Calculated properties

lead chromium oxide Pb3CrO6 [Cmc2_1]; r²SCAN+rVV10; calculated bandgap: 1.51 eV
KLiAgF6 [C2]; DFT-HSE06; calculated bandgap: 2.20 eV
Na3AgSn2O6 [C2/m]; DFT-HSE06; calculated bandgap: 2.38 eV
barium titanium vanadium oxide BaTiV2O8 [C2/m]; DFT-HSE06; calculated bandgap: 3.86 eV